Simulation summary

PdSSe [P2_12_12_1], temperature: 300; Boltzmann equation in r2SCAN+rVV10; mean lattice thermal conductivity at 300 K by the Boltzmann equation in r2SCAN 12.58 W/(m K); lattice thermal conductivity in its worst direction at 300 K by the Boltzmann equation in r2SCAN 2.00 W/(m K); ratio of the best direction's lattice thermal conductivity to the worst's at 300 K by the Boltzmann equation in r2SCAN 9.78; mean width of the phonons, as a share of their frequency, at 300 K by the Boltzmann equation in r2SCAN 0.70 %; share of the lattice thermal conductivity that is tunnelling between modes at 300 K by the Boltzmann equation in r2SCAN 0.49 %